{"formula": "Ba3Ge2B6O16", "sg": "P-1", "xc": "r²SCAN", "Fröhlich polaron constant α of conduction electrons": 3.17, "polaron binding energy for electrons [meV]": 177, "electron-polaron mass m_pol [m0]": 1.3, "Fröhlich α (holes)": 9.54, "averaged LO-phonon energy ELO [meV]": 53}
{"formula": "Ba2TaO4", "sg": "I4/mmm", "xc": "r²SCAN", "remark": "without LO-TO splitting", "top zone-centre optical mode [cm^-1]": 543}
{"formula": "MgB7", "sg": "Imma", "xc": "r²SCAN", "position of the strongest infrared absorption band [cm^-1]": 991, "intensity of the strongest IR band [km/mol]": 281, "total IR intensity [km/mol]": 1632, "maximum polar-mode LO frequency ωLO [cm^-1]": 1010}
{"formula": "Ag3FeF8", "sg": "P1", "xc": "PBEsol+U", "largest squared electromechanical coupling factor for thickness-shear vibration [%]": 1.2, "thin-film piezo coefficient e31f (max.) [C m⁻²]": 0.16, "maximum piezoelectric energy-harvesting figure of merit (FOM) [GPa]": 0.45}
{"formula": "Ho(SeO3)F", "sg": "P2_1/c", "xc": "r²SCAN", "minimum selenium–oxygen bond distance d_min [Å]": 1.68, "minimum holmium–fluorine bond distance d_min [Å]": 2.18}
{"formula": "NaYMgWO6", "sg": "P2_1", "case": "free carriers (electrons)", "xc": "r2SCAN with spin–orbit coupling", "remark": "The electrons are so heavy that they may hop rather than move in bands, which the calculation assumes", "peak relaxation-time-normalized power factor at 300 K [×10¹⁰ W/(m K² s)]": 7.2, "peak relaxation-time-normalized power factor at 600 K [×10¹⁰ W/(m K² s)]": 10, "peak relaxation-time-normalized power factor at 900 K [×10¹⁰ W/(m K² s)]": 9.8}
{"formula": "SrO3", "sg": "Aea2", "case": "free carriers (electrons)", "xc": "HSE06 with spin–orbit coupling", "Seebeck coefficient α for a doping density of 1e+18/cm³ at 300 K [uV/K]": -512, "Seebeck coefficient α for a doping density of 1e+19/cm³ at 300 K [uV/K]": -316, "Seebeck coefficient α for a doping density of 1e+20/cm³ at 300 K [uV/K]": -139, "Seebeck coefficient α for a doping density of 1e+21/cm³ at 300 K [uV/K]": -36}
{"formula": "In7AlAs8", "sg": "F-43m", "case": "In(3d) photoemission peak, reference: indium, in space group 139", "xc": "r²SCAN", "binding energy with respect to the top of the valence band [eV]": 443.90, "XPS binding energy shift [eV]": 0.00, "initial-state contribution to the binding energy shift [eV]": -0.54, "final-state relaxation component of ΔBE [eV]": 0.54}
{"formula": "Ge8Se7S", "sg": "P-1", "case": "free carriers (electrons)", "xc": "HSE06 with spin–orbit coupling", "Seebeck coefficient α for a doping density of 1e+18/cm³ at 900 K [uV/K]": -672, "Seebeck coefficient α for a doping density of 1e+19/cm³ at 900 K [uV/K]": -474, "Seebeck coefficient α for a doping density of 1e+20/cm³ at 900 K [uV/K]": -278, "Seebeck coefficient α for a doping density of 1e+21/cm³ at 900 K [uV/K]": -93}
{"formula": "Zn3GaB6PO12", "sg": "R3m", "case": "hole transport", "xc": "HSE06 with spin–orbit coupling", "Seebeck coefficient α for a doping density of 1e+18/cm³ at 900 K [uV/K]": 827, "Seebeck coefficient α for a doping density of 1e+19/cm³ at 900 K [uV/K]": 629, "Seebeck coefficient α for a doping density of 1e+20/cm³ at 900 K [uV/K]": 430, "Seebeck coefficient α for a doping density of 1e+21/cm³ at 900 K [uV/K]": 228}
{"formula": "Zn2Ti3O8", "sg": "C2/m", "case": "free carriers (electrons)", "xc": "r2SCAN with spin–orbit coupling", "Seebeck coefficient α for a doping density of 1e+18/cm³ at 600 K [uV/K]": -676, "Seebeck coefficient α for a doping density of 1e+19/cm³ at 600 K [uV/K]": -478, "Seebeck coefficient α for a doping density of 1e+20/cm³ at 600 K [uV/K]": -285, "Seebeck coefficient α for a doping density of 1e+21/cm³ at 600 K [uV/K]": -125}
{"formula": "ZnGaAsS", "sg": "R3m", "case": "T = 600 K", "xc": "r²SCAN", "median phonon mean free path for heat conduction [nm]": 83, "v_median of heat-carrying phonons [km/s]": 2.8, "median phonon scattering time for heat-carrying modes [ps]": 29}
{"formula": "hexagonal GaP", "xc": "r²SCAN", "optical dielectric constant": 9.19, "ionic dielectric constant": 1.93, "index of refraction (n)": 3.03, "optical birefringence": 0.061, "sub-bandgap reflectance": 0.254, "electronic polarizability volume [Å³ per formula unit]": 7.08, "measured": "GaP (F-43m): refractive index 3.31 (visible); GaP (cubic, F-43m): electronic permittivity 9.1"}
{"formula": "MgCd2O3", "sg": "Cc", "case": "hole transport", "xc": "HSE06 with spin–orbit coupling", "Seebeck coefficient α for a doping density of 1e+18/cm³ at 600 K [uV/K]": 794, "Seebeck coefficient α for a doping density of 1e+19/cm³ at 600 K [uV/K]": 596, "Seebeck coefficient α for a doping density of 1e+20/cm³ at 600 K [uV/K]": 399, "Seebeck coefficient α for a doping density of 1e+21/cm³ at 600 K [uV/K]": 214}
{"formula": "Hf2C", "sg": "Fd-3m", "xc": "PBEsol with spin–orbit coupling", "temperature coefficient of resistivity at 300 K [% per K]": 0.40, "resistivity ρ at T = 77 K [μΩ cm]": 3.4, "resistivity of a 8 nm nanowire along the most favorable of the three axes at 300 K [μΩ cm]": 47, "current-weighted carrier mean free path ℓ (300 K) [nm]": 12, "Drude scattering time τ at 300 K [fs]": 25, "electronic part of the thermal conductivity at 300 K derived from the electrical resistivity via the W–F law [W m-1 K-1]": 31}
{"formula": "Ba4AgSb3O12", "sg": "Im-3m", "xc": "r2SCAN with spin–orbit coupling", "remark": "The undoped crystal's own electrons and holes change the coefficient by 10 μV/K or more up to 10¹⁹ per cm³ at 600 K and up to 10²⁰ at 900 K, and the second set's often at heavier doping and lower temperature too. Those values, of which some even have their sign reversed, hang on the gap, and on giving electrons and holes the same relaxation time. r2SCAN usually makes a gap too narrow. HSE06 gives these bands a gap of 1.23 eV", "intrinsic carrier concentration at 300 K [cm⁻³]": 8e+15, "intrinsic carrier concentration at 600 K [cm⁻³]": 1.2e+18, "intrinsic carrier concentration at 900 K [cm⁻³]": 8.3e+18}
{"formula": "MoO3-II", "sg": "P2_1/m", "case": "free carriers (electrons)", "xc": "r2SCAN with spin–orbit coupling", "Seebeck coefficient α for a doping density of 1e+18/cm³ at 300 K [uV/K]": -598, "Seebeck coefficient α for a doping density of 1e+19/cm³ at 300 K [uV/K]": -400, "Seebeck coefficient α for a doping density of 1e+20/cm³ at 300 K [uV/K]": -208, "Seebeck coefficient α for a doping density of 1e+21/cm³ at 300 K [uV/K]": -64}
{"formula": "La8O8Te3Se", "sg": "P4/mmm", "case": "T = 600 K", "xc": "r²SCAN", "median group velocity of heat-carrying phonons along the direction of highest thermal conductivity [km/s]": 1.8, "median relaxation time τ of the heat carriers in the direction of maximum thermal conductivity [ps]": 2.8}
{"formula": "Cs3NiF7", "sg": "P4/mbm", "xc": "r2SCAN+U", "maximum polar-mode LO frequency ωLO [cm^-1]": 662}
{"formula": "FeGeSe", "sg": "P2_1/c", "case": "hole transport", "xc": "r2SCAN with spin–orbit coupling", "remark": "The undoped crystal's own electrons and holes change the coefficient by 10 μV/K or more up to 10²⁰ per cm³ at 600 K and up to 10²⁰ at 900 K, and the second set's often at heavier doping and lower temperature too. Those values, of which some even have their sign reversed, hang on the gap, and on giving electrons and holes the same relaxation time. r2SCAN usually makes a gap too narrow", "Seebeck coefficient α for a doping density of 1e+18/cm³ at 300 K [uV/K]": 756, "Seebeck coefficient α for a doping density of 1e+19/cm³ at 300 K [uV/K]": 558, "Seebeck coefficient α for a doping density of 1e+20/cm³ at 300 K [uV/K]": 361, "Seebeck coefficient α for a doping density of 1e+21/cm³ at 300 K [uV/K]": 168}
{"formula": "SnGeSe4", "sg": "P-42c", "xc": "r2SCAN and r2SCAN+rVV10", "maximum polar-mode LO frequency ωLO [cm^-1]": 311}
{"formula": "SrTiTeO6", "sg": "P312", "case": "T = 300 K", "xc": "r²SCAN", "median phonon mean free path for heat conduction [nm]": 27, "v_median of heat-carrying phonons [km/s]": 2.9, "median phonon scattering time for heat-carrying modes [ps]": 9.5}
{"formula": "La3GaO6", "sg": "Cmc2_1", "case": "free carriers (electrons)", "xc": "r2SCAN with spin–orbit coupling", "Seebeck coefficient α for a doping density of 1e+18/cm³ at 900 K [uV/K]": -603, "Seebeck coefficient α for a doping density of 1e+19/cm³ at 900 K [uV/K]": -406, "Seebeck coefficient α for a doping density of 1e+20/cm³ at 900 K [uV/K]": -218, "Seebeck coefficient α for a doping density of 1e+21/cm³ at 900 K [uV/K]": -75}
{"formula": "Ge3(PO4)F3", "sg": "R3", "xc": "r²SCAN", "powder SHG coefficient [pm/V]": 0.53, "largest nonlinear optical coefficient d with fundamental and second harmonic polarised in the same direction [pm/V]": 0.72, "Miller's delta [pm/V]": 0.064}